DFT results

compound & case & theory & remark & adsorption energy (negative if bound) [eV] \\
\hline
N2O adsorbed on amorphous InGaZnO4 with 6.9 OH per nm² & coverage 0.86 per nm², intact & rev-vdW-DF2//r2SCAN+rVV10 & not checked against measurements; one small patch, and a learned potential made the glass; the surface is metastable, as it has a lower form & -0.30 \\